Compound & Space group & Theory & Vibrational free energy at 50 K [meV per atom] & Vibrational free energy at 100 K [meV per atom] & Vibrational free energy at 200 K [meV per atom] & Vibrational free energy at 298 K [meV per atom] & Vibrational free energy at 600 K [meV per atom] & Vibrational free energy at 1000 K [meV per atom] \\
\hline
HgCdTe2 & Cm & r²SCAN+rVV10 & 14 & 3 & -33 & -81 & -273 & -587 \\
Cu2InGaS4 & I-42m & r2SCAN & 37 & 33 & 16 & -12 & -138 & -364 \\
EuMoO4 & I41/a & r2SCAN & 62 & 59 & 47 & 27 & -73 & -260 \\
Cu2In2Te3S & C2 & r²SCAN+rVV10 & 24 & 17 & -8 & -45 & -202 & -470 \\
Li2SrGeS4 & I-42m & r2SCAN & 43 & 40 & 26 & 2 & -112 & -321 \\
CaTi(SO4)3 & R3c & r2SCAN & 94 & 93 & 84 & 69 & -7 & -160 \\
MgBe2N2 & P-3m1 & r2SCAN & 105 & 104 & 102 & 96 & 49 & -65 \\
Gd2GeI2 & P-3m1 & r²SCAN+rVV10 & 18 & 11 & -18 & -59 & -228 & -512 \\